amorphous Ga-Zn-O with Ga:Zn = 1:5, Zn atom (bonded to 4 O at 2.01 to 2.07 Å), pristine, quenched model 4
functional: LAK on r2SCAN geometries
remark: such values missed their lab check; a learned potential made the glass
QCC C_Q for Zn-67: -16.2 MHz